{"compound": "Tl2ReTc3O16", "space_group": "P-1", "system": "(100) surface", "method": "band alignment in G0W0 (on r2SCAN's bands)", "ionisation energy by G0W0 at the most stable face [eV]": 9.64, "electron affinity by G0W0 [eV]": 5.64}
{"compound": "Cd₃PdSr₄", "space_group": "No. 123", "method": "r2SCAN+rVV10", "volume [Å³/atom]": 30}
{"compound": "Al7Sb2Te8", "space_group": "P1", "method": "r2SCAN+rVV10", "magnetic moment [μB/atom]": 0.0}
{"compound": "karrooite (Ti₂MgO₅)", "method": "DFT (r2SCAN)", "magnetic moment [μB/atom]": 0.0}
{"compound": "PtLa₂Ge(012) surface", "space_group": "No. 11", "method": "DFT (r2SCAN)", "surface energy [J/m2]": 0.8}
{"compound": "In₇GdSe₁₉S(20-1) surface", "space_group": "No. 4", "method": "r2SCAN+rVV10", "surface energy [J/m2]": 0.1}
{"compound": "GaZn₂SbN₄", "space_group": "No. 7", "method": "r2SCAN+rVV10", "calculated band gap [eV]": 1.1}
{"compound": "Th2CuAl2Si3", "space_group": "P3m1", "method": "DFT (r2SCAN)", "magnetic moment [μB/atom]": 0.0}
{"compound": "AuCs₃I₂(100) surface", "space_group": "No. 38", "method": "r2SCAN+rVV10", "remark": "about 3.1 eV more on a face of like energy; a learned potential puts a cut that couldn't be used 0.07 J/m² lower", "semilocal electron affinity [eV]": 0.48, "semilocal ionisation energy [eV]": 3.14}
{"compound": "PtSbAs(010) surface", "space_group": "No. 61", "method": "r2SCAN+rVV10", "work function [eV]": 5.1}
{"compound": "PaGe₂", "space_group": "No. 70", "method": "DFT (r2SCAN)", "remark": "the magnetic order is undecided", "magnetic moment [μB/atom]": 0.1}
{"compound": "Ti3Ge2Si", "space_group": "Pnma", "method": "DFT (r2SCAN)", "density [g/cm³]": 5.65, "energy above competing phases [meV/atom]": 30, "cohesive energy [eV/atom]": 5.09, "states at Fermi level [per eV per atom]": 0.22}
{"compound": "Y₅La₃O₁₂", "space_group": "No. 6", "method": "hybrid DFT (HSE06)", "calculated band gap [eV]": 6.4}
{"compound": "In₇TlP₈", "space_group": "No. 216", "method": "r2SCAN+rVV10", "volume [Å³/atom]": 26}
{"compound": "Bi₃Se₃S", "space_group": "No. 11", "method": "r2SCAN+rVV10", "shear modulus [GPa]": 9, "Young's modulus [GPa]": 26}
{"compound": "YCuI4", "space_group": "C2/m", "method": "r2SCAN+D4", "bulk modulus [GPa]": 15}
{"compound": "Al₃₅SbB₁₂N₄₈", "space_group": "No. 1", "method": "DFT (r2SCAN)", "magnetic moment [μB/atom]": 0.0}
{"compound": "PuO₆S", "space_group": "No. 12", "method": "r2SCAN+rVV10", "exfoliation energy [meV/Å²]": 11.0, "exfoliation energy without the dispersion term [meV/Å²]": -0.60}
{"compound": "diamond-cubic Ge", "space_group": "No. 227", "system": "P on a lattice site", "method": "derived from HSE06, and from the study of a defect (r2SCAN, against HSE06's band edges)", "formation energy of ionised P at the conduction-band bottom [eV]": 0.96}
{"compound": "As₁₅F₇₉CO", "space_group": "No. 6", "method": "rev-vdW-DF2", "formation energy [eV/atom]": -2.0}
{"compound": "Ruddlesden-Popper Mn₂K₃F₇", "method": "r2SCAN+rVV10", "calculated band gap [eV]": 3.1}
{"compound": "BiInO2F2", "space_group": "Pbcm", "method": "r2SCAN+rVV10", "magnetic moment [μB/atom]": 0.0}
{"compound": "monoclinic BiBaO₃", "space_group": "No. 12", "method": "DFT (r2SCAN)", "formation energy [eV/atom]": -2.0}
{"compound": "Pd₂MnBa₂(10-16) surface", "space_group": "No. 164", "method": "DFT (r2SCAN)", "surface energy [J/m2]": 0.4}